Computed values

Q: What does rev-vdW-DF2 give for a 2D sheet of BrIn [Cmcm, no. 63] (2 layers)?
A: The cleavage energy is 0.33 J/m2.

Task: estimate the PBE+D3(BJ) result for a sheet of TiSn2Se6 [C2/m] (2 layers).
Answer: cleavage energy 0.42 J/m2

Task: estimate the PET-OMat-S+D3(BJ) (machine-learned potential) result for a 2D sheet of ClNZr [R-3m, no. 166] (1 layer).
Answer: cleavage energy 0.29 J/m2

Task: estimate the rev-vdW-DF2 result for a sheet of Sn3GeSe4 [Cm] (2 layers).
Answer: cleavage energy 0.53 J/m2